{"formula": "InVO4", "sg": "Cmcm, No. 63", "xc": "r²SCAN+U", "net moment [μB per atom]": 0.0}